## Au3Li [Pm-3m]
MACE-MPA-0 (machine-learned potential) results
lowest zone-centre optic mode frequency (negative when imaginary): 74.32 1/cm

## BeZnS$_2$ [I$\bar{4}$2d]
DFT-r2SCAN results
heat of formation: -1.11 eV per atom